Computed values

amorphous SiO2 with 4.1 F atoms/nm², surface O atom (bonded to 2 Si, and to Al of the adsorbate; 0.9 Å below the adsorbate-free surface's top heavy atom) beside reacted AlMe2Cl (split into CH3AlCl (on O) and CH3 (on Si)), coverage 0.69 per nm² by HSE06 ΔSCF on r2SCAN+rVV10 geometries (remark: its lab check passed, but had no case like this; one small patch, and a learned potential made the glass; the surface is metastable, as it has a lower form; other products may be lower) -> O 1s XPS binding energy referred to the vacuum level of the surface before adsorption and calibrated to a single measured peak 540.00 eV, O 1s relative binding energy (substrate line set to zero) 1.19 eV